Simulation summary

* BaMg2AuSi in Fmm2: r²SCAN lattice constant a 6.481 Å, lattice constant b 6.491 Å, lattice constant c 11.60 Å, density 5.593 g/cm³, mean distance to the nearest neighbour 2.841 Å, mean distance from Au to its 5 nearest neighbours 2.775 Å